DFT results

Within hybrid DFT (HSE06), an O vacancy with added NH near the interface of amorphous SiO2 on amorphous InGaZnO4 (6.4 Å into the amorphous InGaZnO4 from interface 1) (remark: one site in one model) is found to have a net magnetic moment (spin only) in charge state 0 of 0.00 μ_B.